First-principles data

formula; system; method; remark; result
aqueous GeF3-OGe(OH)3 + H2O2 reaction (Ge–O cleaved, etchant O–O bond preserved, GeO2 cluster model); 3 further explicit waters, etchant at 1 mol/L, associative path; ωB97M-V/SMD//B3LYP-D4; "this method missed its lab check; the change with temperature is unreliable"; "largest free energy barrier at 80 °C measured from the reactants or any preceding on- or off-pathway minimum 47.0 kJ mol⁻¹; common logarithm of the transition-state theory (TST) rate per bond per second in 1 molar etchant at 80 °C 5.9"
acid (H3O⁺) hydrolysis of the Zr–O bond of the Zr silicate cluster model Zr(OSiH3)2(OH)–OSiH3 in water; 3 further explicit waters, etchant at 1 mol/L, hydrolysis; ωB97M-V/SMD//B3LYP-D4; "this method missed its lab check; the change with temperature is unreliable; the metal has fewer neighbors than in many solids, so may react far more easily than its film; the metal may hold too few waters; ωB97M-V's barriers on metals are below measured ones; forms with a further bridge, which can be much lower, were left out"; "effective activation Gibbs energy at 80 °C (maximum rise above the lowest preceding minimum, reactants included) 46.0 kJ mol⁻¹; common logarithm of the transition-state theory (TST) rate per bond per second in 1 molar etchant at 80 °C 6.1; effective activation Gibbs energy at 160 °C (maximum rise above the lowest preceding minimum, reactants included) 45.3 kJ mol⁻¹; common logarithm of the transition-state theory (TST) rate per bond per second in 1 molar etchant at 160 °C 7.5"
Al–O bond-breaking step in the wet etching of Al2O3 (modeled by the Al(OH)2(H2O)-OAl(OH)2(H2O) cluster) by aqueous HO2⁻ with retention of the etchant's O–O bond; 3 further explicit waters, etchant at 1 mol/L, a path on which the metal first binds the new group; ωB97M-V/SMD//B3LYP-D4; "this method missed its lab check; the change with temperature is unreliable; the metal has fewer neighbors than in many solids, so may react far more easily than its film; the metal may hold too few waters; ωB97M-V's barriers on metals are below measured ones; forms with a further bridge, which can be much lower, were left out"; "effective activation Gibbs energy at 80 °C (maximum rise above the lowest preceding minimum, reactants included) 42.5 kJ mol⁻¹; common logarithm of the transition-state theory (TST) rate per bond per second in 1 molar etchant at 80 °C 6.6"
HF2⁻ attack on the Ge-Ge bond of Ge(OGeH3)(GeH3)2-GeH3 in aqueous solution (cluster model of native-oxide-covered germanium); 3 further explicit waters, etchant at 1 mol/L, direct path with no adduct; ωB97M-V/SMD//B3LYP-D4; "this method missed its lab check; the change with temperature is unreliable; ωB97M-V's barriers for Ge and SiGe are far above those from measured etch rates"; "effective activation Gibbs energy at 80 °C (maximum rise above the lowest preceding minimum, reactants included) 133.2 kJ mol⁻¹; common logarithm of the transition-state theory (TST) rate per bond per second in 1 molar etchant at 80 °C -6.8"
aqueous Ge(SiH3)3-OH + H2O2 reaction (Ge–O cleaved, etchant O–O bond preserved, SiGe cluster model); 3 further explicit waters, etchant at 1 mol/L, direct path with no adduct; ωB97M-V/SMD//B3LYP-D4; "this method missed its lab check; the change with temperature is unreliable"; "effective activation Gibbs energy at 80 °C (maximum rise above the lowest preceding minimum, reactants included) 112.7 kJ mol⁻¹; common logarithm of the transition-state theory (TST) rate per bond per second in 1 molar etchant at 80 °C -3.8"
cleavage of the Zr–O bond of the zirconium silicate cluster model Zr(OSiH3)2(OH)-OSiH3 by HF2⁻ in water; 3 further explicit waters, etchant at 1 mol/L, a path on which the metal first binds the new group; ωB97M-V/SMD//B3LYP-D4; "this method missed its lab check; the change with temperature is unreliable; another path, with a much lower barrier, may be taken instead; the metal has fewer neighbors than in many solids, so may react far more easily than its film; the metal may hold too few waters; ωB97M-V's barriers on metals are below measured ones; forms with a further bridge, which can be much lower, were left out"; "effective activation Gibbs energy at 80 °C (maximum rise above the lowest preceding minimum, reactants included) 59.2 kJ mol⁻¹; common logarithm of the transition-state theory (TST) rate per bond per second in 1 molar etchant at 80 °C 4.1"
OH⁻-induced Si–Si cleavage of Si(OH)3-Si(SiH3)3 in water (cluster model for Si); 3 further explicit waters, etchant at 1 mol/L, associative path; ωB97M-V/SMD//B3LYP-D4; "this method missed its lab check; the change with temperature is unreliable"; "effective activation Gibbs energy at 80 °C (maximum rise above the lowest preceding minimum, reactants included) 54.4 kJ mol⁻¹; common logarithm of the transition-state theory (TST) rate per bond per second in 1 molar etchant at 80 °C 4.8"
OH⁻ attack on the Ge-Ge bond of Ge(OGeH3)2(GeH3)-GeH3 in aqueous solution (cluster model of native-oxide-covered germanium); 3 further explicit waters, etchant at 1 mol/L, associative path; ωB97M-V/SMD//B3LYP-D4; "this method missed its lab check; the change with temperature is unreliable; ωB97M-V's barriers for Ge and SiGe are far above those from measured etch rates"; "effective activation Gibbs energy at 80 °C (maximum rise above the lowest preceding minimum, reactants included) 83.3 kJ mol⁻¹; common logarithm of the transition-state theory (TST) rate per bond per second in 1 molar etchant at 80 °C 0.5"